DFT results

Task: estimate the DFT (PBEsol) result for Pca2₁ HfO₂ with 6.25% Sc on cation sites and 3.12% H on anion sites (stress-free, one quasi-random Hf30Sc2O62H2 cell, uniform polarization reversal through the tetragonal structure) (remark: not checked against measurements).
Answer: switching barrier 73.9 meV per formula unit, energy of the reversed state relative to the start, with the dopants left in place 5.7 meV per formula unit and spontaneous polarization (half the charge switched along c) 51.9 μC/cm²

Task: estimate the DFT (PBEsol) result for hexagonal wurtzite ZnO with 2.08% anion-site Se doping (stress-free, Zn48O47Se cell, lowest unconstrained path found for polarization reversal in 48 formula units) (remark: not checked against measurements).
Answer: switching barrier 55.7 meV per formula unit

Q: What does r2SCAN+rVV10 give for Gd-substituted polar orthorhombic HfO₂ with Gd on 6.25% of cation sites and 1.56% of the O sites vacant to compensate it ((001) film at -2% biaxial strain, one quasi-random Hf30Gd2O63 cell, lowest unconstrained path found for polarization reversal in 32 formula units) (remark: not checked against measurements; the path passes a structure below both polar states)?
A: The switching barrier is 30.0 meV per formula unit.

Q: What does DFT (LDA) give for BeO (wurtzite), Zn content 50% of cation sites (stress-free, one quasi-random Be24Zn24O48 cell, uniform polarization reversal through the layered hexagonal structure) (remark: not checked against measurements)?
A: The switching barrier is 262.2 meV per formula unit and the energy of the reversed state relative to the start, with the dopants left in place is 6.9 meV per formula unit.

Task: estimate the DFT (r2SCAN) result for AlN (wurtzite), Be content 8.33% and Hf content 8.33% of cation sites (stress-free, one quasi-random Al40Be4Hf4N48 cell, lowest unconstrained path found for polarization reversal in 48 formula units) (remark: not checked against measurements).
Answer: switching barrier 69.8 meV per formula unit

Task: estimate the HSE06 on r2SCAN+rVV10 geometries result for Ga/P co-substituted Pca2₁ Hf₀.₅Zr₀.₅O₂ (Ga on 3.12% of cation sites, P on 3.12% of cation sites) (stress-free, one quasi-random Hf15Zr15GaPO64 cell, uniform polarization reversal through the tetragonal structure) (remark: not checked against measurements; the tetragonal structure is distorted).
Answer: switching barrier 40.5 meV per formula unit

Q: What does r2SCAN+rVV10 give for Ba/Ta co-substituted Pca2₁ HfO₂ (Ba on 3.12% of cation sites, Ta on 6.25% of cation sites) (stress-free, one quasi-random Hf29Ta2BaO64 cell, uniform polarization reversal with the polar and spacer layers swapping roles) (remark: not checked against measurements)?
A: The switching barrier is 71.7 meV per formula unit, the energy of the reversed state relative to the start, with the dopants left in place is -0.2 meV per formula unit and the spontaneous polarization (half the charge switched along c) is 53.8 μC/cm².

Task: estimate the HSE06 on r2SCAN+rVV10 geometries result for AlN (wurtzite), Ca content 8.33% and Hf content 8.33% of cation sites ((0001) film at -1% biaxial strain, one quasi-random Al40Ca4Hf4N48 cell, lowest unconstrained path found for polarization reversal in 48 formula units) (remark: not checked against measurements).
Answer: switching barrier 71.6 meV per formula unit

Q: What does HSE06 on r2SCAN+rVV10 geometries give for polar orthorhombic (Pca21) ZrO2 with Si on 3.12% of the cation sites and Ce on 3.12% of the cation sites (stress-free, one quasi-random Zr30SiCeO64 cell, uniform polarization reversal with oxygen crossing the cation planes, through Pbcm) (remark: not checked against measurements)?
A: The switching barrier is 169.0 meV per formula unit.

Q: What does DFT (PBEsol) give for polar orthorhombic (Pca21) HfO2 with Ca on 6.25% of the cation sites and compensating vacancies on 3.12% of the O sites ((001) film at -2% biaxial strain, one quasi-random Hf30Ca2O62 cell, uniform polarization reversal with oxygen crossing the cation planes, through Pbcm) (remark: not checked against measurements)?
A: The switching barrier is 131.6 meV per formula unit, the energy of the reversed state relative to the start, with the dopants left in place is -0.1 meV per formula unit and the spontaneous polarization (half the charge switched along c) is 64.0 μC/cm².

Task: estimate the r2SCAN+rVV10 result for polar orthorhombic (Pca21) Hf₀.₅Zr₀.₅O₂ ((101) film at +3% biaxial strain, one quasi-random Hf16Zr16O64 cell, uniform polarization reversal with oxygen crossing the cation planes, through Pbcm) (remark: not checked against measurements).
Answer: switching barrier 195.2 meV per formula unit, spontaneous polarization (half the charge switched along c) 74.1 μC/cm² and spontaneous polarization (normal to the film) 52.0 μC/cm²

Task: estimate the HSE06 on r2SCAN+rVV10 geometries result for polar orthorhombic (Pca21) Hf0.5Zr0.5O2 with Mg on 3.12% of the cation sites and Ta on 6.25% of the cation sites (stress-free, one quasi-random Zr15Hf14Ta2MgO64 cell, uniform polarization reversal with oxygen crossing the cation planes, through Pbcm) (remark: not checked against measurements).
Answer: switching barrier 175.7 meV per formula unit